Relaxed structures from a DFT study of the gas-phase abstraction MoH2(EtCp)2 + OH → MoH(EtCp)2 + H2O

They can include metastable forms and fragments. Learned potentials proposed many of the starting structures.

The products' complex (14 C, 21 H, 1 Mo and 1 O atoms, doublet), relaxed in ωB97X-D3(BJ):
37
pbc="F F F"
Mo 0.52 0.153 0.904
C -1.944 2.153 -1.616
H -2.519 2.774 -0.911
H -2.339 2.349 -2.625
H -2.132 1.097 -1.368
C -0.452 2.464 -1.55
H -0.287 3.53 -1.788
H 0.097 1.892 -2.315
C 0.193 2.204 -0.214
C 1.585 1.956 -0.013
H 2.328 1.882 -0.805
C 1.822 1.878 1.399
H 2.791 1.746 1.877
C 0.564 2.058 2.068
H 0.402 2.096 3.144
C -0.433 2.26 1.061
H -1.495 2.422 1.24
C -1.973 -2.545 -0.804
H -2.372 -3.067 -1.688
H -2.557 -2.881 0.068
H -2.145 -1.465 -0.93
C -0.486 -2.837 -0.63
H 0.07 -2.567 -1.541
H -0.337 -3.923 -0.492
C 0.164 -2.15 0.542
C -0.461 -1.763 1.759
H -1.524 -1.841 1.979
C 0.541 -1.246 2.642
H 0.38 -0.917 3.668
C 1.8 -1.32 1.955
H 2.772 -1.048 2.364
C 1.559 -1.868 0.652
H 2.303 -2.076 -0.116
H -0.273 -0.096 -0.558
H 1.242 -0.3 -1.673
O 1.669 -0.45 -2.539
H 0.927 -0.554 -3.146
